DFT results

| crystal | space group | system | method | bond length H-Ga (the shortest at the defect) [Å] | bond length F-Ga (the shortest at the defect) [Å] | net spin moment [μB] |
|---|---|---|---|---|---|---|
| beta-Ga<sub>2</sub>O<sub>3</sub> | C2/m | pair made of a F atom occupying an O lattice site and interstitial H, C1-symmetric defect at the 3-fold O site, q = 0 | DFT (r2SCAN) | 1.609 | 1.948 | 0 |